Within GGA-PBEsol, orthorhombic Mn₃Co₃Ga₂N₂ [Pmmm] (biaxially strained by -1% in the (100) plane) is found to have a density of states within about 0.2 eV of the Fermi level of 0.847 states/eV per atom, a spin polarisation near the Fermi level of -2.67 %, a largest spin moment on one atom of 1.131 μB, an energy relative to the unstrained cell of 3.078 meV/atom and a mean in-plane stress, positive in tension of -5.298 GPa.
monoclinic AlB₃N₂P₂ [Cm] was studied in r2SCAN+rVV10, where its density of states within about 0.2 eV of the Fermi level equals 0.161 states/eV per atom.